DD-RSH-CAM gives interstitial Mo in Si2CN4 (Aea2) (remark: a lower state may be missing; less sure for a partly filled d or f shell; the carriers may be the host's own; a charge may not be stable; this method missed its lab check) a (2−/−) charge transition level above the VBM of 5.83 eV, a (2−/−) charge transition level below the CBM of 1.63 eV, a (4−/2−) charge transition level above the VBM of 6.47 eV and a (4−/2−) charge transition level below the CBM of 0.99 eV.

HSE06-D3(BJ)//r2SCAN+rVV10 predicts that the etch step SF4(g) → F (on 1 Al) + SF3 (on 1 O) (SF4 breaking its S-F bond) on bare (1-102)-oriented α-Al₂O₃ surface (1.22 nm² surface cell) (remark: not checked against measurements) has a reaction energy from separated reactants to product of -1.70 eV.